Computed values

* NiRhF6 (nickel rhodium fluoride) (P312): r2SCAN+U compression modulus 83 GPa
* La-Ru-Cu compound La8RuCu2 (C2/m): r2SCAN free-carrier plasma energy without interband screening 2.46 eV, minimum unscreened plasma energy over polarizations 1.95 eV, energy of the lowest-lying plasmon 10.49 eV, −Re(ε)/Im(ε) at a wavelength of 633 nm 0.38, total solar absorptance of an opaque surface 35 %, fraction of daylight transmitted by a 10-nm-thick film 22 %
* SrTa3Se6 (strontium tantalum selenide) (P6_3/mcm): r2SCAN+rVV10 dNN(Ta–Se) 2.59 Å, dNN(Sr–Se) 3.04 Å
* Ba-Pd-Ag-Bi compound Ba2Pd4AgBi3 (P-4m2): r2SCAN+rVV10 ε′(633 nm) -2.2, imaginary relative permittivity (2nk) at 633 nm 12
* Rb2ThS3 (rubidium thorium sulfide) (C2/m): r2SCAN+rVV10 calculated Eg (direct) 3.38 eV, calculated band-gap energy (incl. SOC) 3.22 eV
* LiCe2GaS5 (lithium cerium gallium sulfide) (Cmc2_1): r2SCAN EFG Vzz (Li) 0.034 ×10²¹ V/m², EFG asymmetry (Li) 0.09, magnitude of the Li quadrupole coupling constant 0.033 MHz, highest Li NQR frequency 0.016 MHz, EFG Vzz (Ga) 0.77 ×10²¹ V/m², EFG asymmetry (Ga) 0.53
* Ca2Bi10O17 (calcium bismuth oxide) (P1): r2SCAN+rVV10 C45 0.0 GPa, C46 0.8 GPa, C56 2.1 GPa
* K2BiGaI6 (R3): r2SCAN+rVV10 band center ε_4s − E_VBM of occupied Ga states -4.04 eV, 4p-projected electron count per Ga site in the occupied bands 1.2, 5p-projected electron count per I site in the occupied bands 5.4, band center ε_5p − E_VBM of occupied I states -2.36 eV
* Mg3AlSb3 (Pnma): r2SCAN+SOC r²SCAN bandgap including SOC 0.16 eV
* SrRh2Sn4 (Pnma): r2SCAN plasma frequency 3.46 eV, root mean square (RMS) electron velocity on the Fermi surface 5.78 ×10⁵ m/s, product of resistivity and mean free path 25.0 ×10⁻¹⁶ Ω m², plasma frequency along the direction where it is lowest 1.93 eV, largest principal value of ωp 5.28 eV, electrical resistivity times electron mean free path (ρ·λ) for transport along the best axis 11.1 ×10⁻¹⁶ Ω m²
* PbYbBr4 (P2/m): r2SCAN+rVV10 in-plane electron mass 0.59 mₑ, n-type DOS effective mass 1.7 mₑ, effective density of states at the conduction band edge at 300 K 5.5e+19 cm⁻³, energy offset of the second conduction band from the first 0.64 eV, in-plane hole effective mass m*h,∥ 35 mₑ, density of states effective mass of holes 41 mₑ
* CdGa4As4Se (R3m): r2SCAN shifted to the HSE06 gap n∞ 3.17, electronic dielectric constant 10.0, refractive index at 589 nm 3.61, birefringence Δn at long wavelengths 0.011, optical birefringence at 589 nm 0.007, energy at which direct absorption first reaches 1 per micrometre 1.23 eV
* Na6NpO6 (sodium neptunium oxide) (R-3): r2SCAN+U E_VBM − E_VBM(opposite spin) 0.09 eV, absolute difference between majority- and minority-spin CBM energies 0.25 eV
* Sr2NbVO6 (C2/m): r2SCAN+U magnetic moment per atom 0.0 μB per atom
* Ba2GdAlSe5 (barium gadolinium aluminum selenide) (P-1): r2SCAN+rVV10 4p-projected electron count per Se site in the occupied bands 5.0, band center ε_4p − E_VBM of occupied Se states -1.60 eV
* Ag5Mg3F12 (silver magnesium fluoride) (P-62m): r2SCAN d ln μ/d ln V of the magnetic moment μ 1.30, bulk modulus 77.9 GPa